Crystal; Case; Method; Zero-point energy [kJ/mol]; Coordination number of Au
[Au(C2H3O2)2]− in water; "linear, singlet, ligand bound by 2 carboxyl O; ligand, in any protonation state: acetate"; B3LYP-D4/C-PCM with no outer waters; 263.4; 2